DFT results

Zn2Be3O5 (Cmc21), indium at the beryllium position
functional: the study of a defect in HSE06 (with r2SCAN+rVV10's lattice and size correction)
In's donor level below the conduction-band bottom, by HSE06: 0.65 eV
defect's acceptor level by HSE06, above the valence-band top: 4.73 eV
defect's deepest level by HSE06, from the nearer band edge: 0.65 eV